| compound | system | method | remark | log10 of the Mo(110)/Si3N4 uptake rate ratio at 250 °C | log10 of the Mo(110)/Si3N4 uptake rate ratio at 400 °C | log10 of the Mo(110)/Si3N4 uptake rate ratio at 550 °C |
|---|---|---|---|---|---|---|
| clean Mo(110) vs. a-Si3N4, σ(NH2) = 4.3 nm⁻², σ(NH) = 4.3 nm⁻² | initial uptake of MoCl5 after the inhibitor N,N-dimethylaniline (100 Pa; a layer with a one-molecule gap in each cell wherever it stays), at 10 Pa precursor | transition-state theory on r2SCAN+rVV10 (no better than guessing on published processes) | this method missed its lab check on sticking probabilities; first steps on ideal surfaces, not a film's selectivity; one patch of a glass that a learned potential made; the slab has a lower form; this approach missed its lab check on selectivity; uptake on Mo(110) may be too high; uptake on Si3N4 may be too high | 0.0 | 0.1 | 0.5 |